Calculated properties

cesium silver sulfide CsAgS [#129]
functional: TASK
electron effective mass: 0.36 m_0

Nb5RuCN5 [#156]
functional: HSE06
calculated bandgap energy: 0.00 eV

silver zinc aluminum telluride AgZn2AlTe4 [#121], at p = 1.5 GPa
functional: r²SCAN+rVV10
calculated bandgap energy: 1.73 eV

GeSeSO8 [#8]
functional: r²SCAN+D3(BJ)
ρ_calc: 3.565 g/cm³
average nearest-neighbor distance ⟨dNN⟩: 1.594 angstrom
length of lattice vector c: 4.543 angstrom
lattice angle β of the conventional cell: 97.71 degrees
average distance from S to its 4 nearest neighbors: 1.499 angstrom
average distance from Se to its 4 nearest neighbors: 1.665 angstrom

YAsV2O8 [#119]
functional: r²SCAN+D3(BJ)-ATM
mh* (harmonic average over directions): 1.527 m_0

potassium magnesium tin sulfide K2MgSnS4 [#121]
functional: PBEsol
C13: 8.62 GPa
C33: 91.16 GPa
C44: 10.82 GPa
νH: 0.256
longitudinal wave speed cL in a polycrystal: 3.965 km s⁻¹
transverse sound velocity vt of the polycrystalline aggregate: 2.272 km s⁻¹

CsBrF2 [#12]
functional: AFQMC
atomisation energy per atom: 2.809 eV/atom

Ta-Cr-Mn-Re compound Ta2CrMn2Re [#12]
functional: r2SCAN
remark: doubtful
density of electronic states g(E) within roughly 0.2 eV on either side of the Fermi level: 0.775 states/eV per atom
near-EF spin polarization: 27.57 %
maximum spin magnetic moment on a single atom: 2.536 Bohr magnetons

Al3As2P [Imm2]
functional: N12
mh* (harmonic average over directions): 0.323 m_0
Hill-averaged shear modulus GH: 45.39 GPa
isotropic Young's modulus in the Voigt–Reuss–Hill (VRH) scheme: 114.8 GPa
νH: 0.264
Vickers hardness (empirical model): 6.854 GPa

lead magnesium tin sulfide Pb2MgSnS4 [#10]
functional: r2SCAN
E_form: -0.81 eV/atom

Mg-Hf-Sn compound MgHf2Sn [#123]
functional: vdW-DF-C09
calculated bandgap energy: 0.00 eV

MgRu2Al3 [P4/mmm]
functional: r²SCAN+rVV10
E_form: -0.55 eV/atom

Ti-Cu-Al compound TiCuAl2 [#119]
functional: PBEsol
density of electronic states g(E) within roughly 0.2 eV on either side of the Fermi level: 0.743 states/eV per atom
mean Fermi velocity ⟨vF⟩: 3.756 10⁵ m/s
Hill-averaged shear modulus GH: 58.03 GPa
isotropic Young's modulus in the Voigt–Reuss–Hill (VRH) scheme: 149.8 GPa
direction-averaged ωp: 4.699 eV
intraband plasma frequency ωp (E ∥ ab): 4.300 eV

magnesium gallium silicide Mg2GaSi [#38], -2.25% uniaxial strain parallel to [100]
functional: PBEsol
lowest optical-branch frequency at the BZ center (negative for an imaginary mode): 119.2 cm-1

SnGeC [P3m1]
functional: PET-OMat-S (machine-learned potential)
cell volume per atom: 19.7 Å³ per atom

In7N2P4As [#160]
functional: r2SCAN
calculated bandgap energy: 0.00 eV